DFT results

1. [Cu(C8H4O4)(H2O)5] dissolved in water, octahedral, doublet, ligand bound by 1 carboxyl O; ligand, in any protonation state: phthalate: ωB97M-V/SMD//B3LYP-D4 with no outer waters IAO charge on Cu 1.44 e, intrinsic atomic orbital charge on the phthalate ligand -1.57 e, average intrinsic atomic orbital (IAO) charge per coordinated water molecule 0.03 e, q_IAO(most positive H) 0.439 e, Cu spin population 0.79